First-principles data

monoclinic HfO$_{2}$ (No. 14), In replacing Hf neighboring interstitial H, overall spin moment 1 μB when the defect charge is +1, 0 μB when it is 0 by DD-r2SCAN → configuration coordinate displacement ΔQ for the +1/0 transition 3.34 amu^½ Å, largest shift in atomic position between the relaxed +1 and 0 charge states 0.23 Å
4H-SiC (P63mc), As on Si's site next to a vacancy of Si, on the hexagonal site of Si and the quasi-cubic site of Si, net spin 1 μB at charge -2 and 0 μB at charge -3, in a metastable form at charge -2 by HISS → configuration coordinate displacement ΔQ for the -2/-3 transition 0.78 amu^½ Å, largest shift in atomic position between the relaxed -2 and -3 charge states 0.07 Å
C at an interstitial site near the interface between (0001)-oriented 4H-SiC and its Al$_{2}$O$_{3}$ overlayer, 3.1 Å deep in amorphous Al$_{2}$O$_{3}$, counted from interface 1 (Si face (0001) of 4H-SiC), coordinated by 1 Al and 2 O at charge +2, by 4 Al at charge -4 by HSE06 (remark: one site in one model; a metastable level; includes a wider rearrangement of the stack; its depth differs with its charge; this method missed its lab check; includes rebonding) → configuration coordinate displacement ΔQ for the -1/-2 transition 23.5 amu^½ Å
β-Ga$_{2}$O$_{3}$ (No. 12), P replacing O, O site, CN = 3 (Ga), d$_{avg}$ = 1.91 Å, M = 0 μB (q = +1), 1 μB (q = 0), metastable at q = +1 by HISS (remark: one charge is never the lowest (negative U)) → configuration coordinate displacement ΔQ for the +1/0 transition 6.19 amu^½ Å, largest shift in atomic position between the relaxed +1 and 0 charge states 0.96 Å
zinc-blende BN, Cr replacing B, overall spin moment 2 μB when the defect charge is +1, 3 μB when it is 0 by HSE06 → configuration coordinate displacement ΔQ for the +1/0 transition 1.00 amu^½ Å, largest shift in atomic position between the relaxed +1 and 0 charge states 0.11 Å
Si, substitutional Sb impurity neighboring a substitutional Te impurity, overall spin moment 0 μB when the defect charge is +1, 1 μB when it is 0 by DD-r2SCAN (remark: it has rearranged away from the named sites; depends on the cell's size) → configuration coordinate displacement ΔQ for the +1/0 transition 0.83 amu^½ Å, largest shift in atomic position between the relaxed +1 and 0 charge states 0.06 Å
alpha-quartz SiO$_{2}$, Zr replacing Si neighboring Zr replacing Si, overall spin moment 1 μB when the defect charge is +1, 0 μB when it is 0 by HSE06 (remark: it has rearranged away from the named sites; the pair isn't bound at some charges) → configuration coordinate displacement ΔQ for the +1/0 transition 8.05 amu^½ Å, largest shift in atomic position between the relaxed +1 and 0 charge states 0.62 Å
GaP, P interstitial, total magnetic moment 0 μB for q = +1 and 1 μB for q = 0, metastable configuration at q = +1 by DD-r2SCAN → configuration coordinate displacement ΔQ for the +1/0 transition 4.46 amu^½ Å, largest shift in atomic position between the relaxed +1 and 0 charge states 0.35 Å
cubic Sc$_{2}$O$_{3}$ (No. 206), O vacancy, overall spin moment 0 μB when the defect charge is +2, 1 μB when it is +1 by HISS → configuration coordinate displacement ΔQ for the +2/+1 transition 2.04 amu^½ Å, largest shift in atomic position between the relaxed +2 and +1 charge states 0.15 Å
AlN, Ca replacing Al neighboring interstitial H, overall spin moment 1 μB when the defect charge is -1, 0 μB when it is -2 by HSE06 (remark: one charge is never the lowest (negative U); the pair isn't bound at some charges) → configuration coordinate displacement ΔQ for the -1/-2 transition 1.58 amu^½ Å, largest shift in atomic position between the relaxed -1 and -2 charge states 0.25 Å
HfSiO4 (I41/amd), Mn on Hf's site, net spin 3 μB at charge 0 and 4 μB at charge -1 by DD-r2SCAN → configuration coordinate displacement ΔQ for the 0/-1 transition 2.62 amu^½ Å, largest shift in atomic position between the relaxed 0 and -1 charge states 0.24 Å
InGaZnO4 (P2/m), N on O's site next to Zn on Ga's site, with its cations ordered, on the O site with 2 Ga + 2 Zn neighbours at a mean 2.03 Å, net spin 1 μB at charge -1 and 0 μB at charge -2 by DD-r2SCAN (remark: the pair isn't bound at some charges) → configuration coordinate displacement ΔQ for the -1/-2 transition 5.11 amu^½ Å, largest shift in atomic position between the relaxed -1 and -2 charge states 0.36 Å